Computed values

[SCAN] GeO₄Pb (Pnc2, #30) (remark: doubtful: it includes the strain energy of another functional's geometry): formation energy referenced to the Pbcn phases of PbO₂ and GeO₂ = 78.78 meV atom⁻¹